Calculated properties

* amorphous InGaZnO4 of low density (5.53 g/cm³), O atom (bonded to 3 In and 1 Zn; 3.85 Å from the defect) at an O vacancy (charge 0; the missing O was bonded to 4 In; nearest metals In at 2.0 Å, In at 2.1 Å, In at 2.5 Å, In at 2.5 Å and Ga at 3.5 Å): r²SCAN (remark: such values missed their lab check; a learned potential made the glass) ¹⁷O QCC (C_Q) 0.82 MHz, quadrupolar asymmetry 0.43